Simulation summary

r²SCAN predicts that a pair made of a Sn dopant on a Hf site and a native O interstitial in monoclinic hafnium oxide (P21/c) (charge +2) (remark: such values missed their lab check) has a defect-induced change in the 1s binding energy of one oxygen atom 4.6 Å from the center of the defect (initial-state model, relative to the perfect crystal) of 0.63 eV.